COH* → OH* + C* on O-precovered Ru(0001) (9.8 O/nm²), surface cell area 1.02 nm²
functional: r²SCAN+rVV10//rev-vdW-DF2
remark: not checked against measurements
reaction energy (each species adsorbed separately): 0.94 eV

decomposition of surface-bound CH$_{3}$OH to surface-bound CH$_{2}$OH and H on Mo(110) with 10.7 coadsorbed F atoms per nm², surface cell area 1.12 nm²
functional: RPBE//rev-vdW-DF2
remark: not checked against measurements; the layer rearranges into a lower form than its reference; the layer rearranges into a higher form than its reference, and a lower one may exist; the layer has a lower arrangement that the search missed
reaction energy (each species adsorbed separately): -0.21 eV